Calculated properties

We ran DFT-PBEsol on Sc4C3N in Pm-3m and found that its lowest optical phonon at the zone centre (negative if imaginary) is 227.1 cm⁻¹.